* hexagonal Sb2Te (P-3m1), +3% uniaxial strain along [11-20]: LDA density of states within about 0.2 eV of the Fermi energy 0.079 states/eV per atom
* B2 RuV, P = 8 GPa: LDA density of states within about 0.2 eV of the Fermi energy 1.584 states/eV per atom, average Fermi velocity 3.167 10⁵ m/s
* VFe (P4/nmm): LDA density of states within about 0.2 eV of the Fermi energy 0.713 states/eV per atom, average Fermi velocity 3.011 10⁵ m/s, spin polarization near EF 9.72 %, largest local spin magnetic moment μ_spin 1.794 μB [observed: VFe (CsCl type, ordered, Pm-3m): ordered moment = 1.14 μB (for Fe, approximate, derived from sublattice moments of 80% ordered sample)]
* Y2Cu2In (P4/mbm), +2.4% uniaxial strain along [110]: HSE06 density of states within about 0.2 eV of the Fermi energy 0.641 states/eV per atom, uniaxial stress (+ tensile, − compressive) 1.649 GPa
* TiMnPdCd (Pmmm), +1.5% biaxial strain in the (010) plane, other dimensions held: MS0 (remark: doubtful) density of states within about 0.2 eV of the Fermi energy 0.692 states/eV per atom, average Fermi velocity 3.863 10⁵ m/s, spin polarization near EF -16.05 %, largest local spin magnetic moment μ_spin 3.461 μB
* tetragonal Pd3ScCd2 (P4/mmm, tetragonal): r2SCAN density of states within about 0.2 eV of the Fermi energy 0.341 states/eV per atom
* hexagonal ZnAu5 (P-62m, hexagonal), uniaxial strain ∥ [0001]: -1.5%: HSE06 density of states within about 0.2 eV of the Fermi energy 0.224 states/eV per atom
* tetragonal In3CuNd (I4mm, tetragonal): PBEsol (remark: doubtful) density of states within about 0.2 eV of the Fermi energy 1.510 states/eV per atom
* cubic MoV4Ti (F-43m, cubic): vdW-DF2 (remark: doubtful: the average over energy may be far from the value at the Fermi level itself, and can even change the other way) density of states within about 0.2 eV of the Fermi energy 1.737 states/eV per atom
* monoclinic Si5Ge3C2 (Cm, monoclinic): PBEsol density of states within about 0.2 eV of the Fermi energy 0.075 states/eV per atom
* tetragonal NiCo2Fe (I-4m2, tetragonal), biaxially strained by -0.8% in the (001) plane: r2SCAN density of states within about 0.2 eV of the Fermi energy 0.704 states/eV per atom, average Fermi velocity 4.064 10⁵ m/s, spin polarization near EF -63.25 %, largest local spin magnetic moment μ_spin 2.940 μB, orbital contribution to the magnetic moment of the most magnetic element 0.052 μB, strain-induced change in total energy 0.673 meV per atom
* monoclinic IrTi4Zr (C2/m, monoclinic): PBEsol density of states within about 0.2 eV of the Fermi energy 1.228 states/eV per atom